First-principles data

Experiment gives Ga0.6In0.4As (alloy, F-43m) a band gap of 0.9 eV (polycrystal, direct, n-type, extrapolated to 0 K, optical absorption). According to HSE, Ga3In2As5 in I-4m2 has a computed electronic band gap of 0.8 eV. At the GGA-PBEsol level, InAlBaO4 in P63 shows a formation energy per atom of -2.4 eV per atom.